Simulation summary

## ordered Zr0.5Ti1.5VN3 [Pmm2]
GFN1-xTB (tight binding) results
bulk modulus B: 234 GPa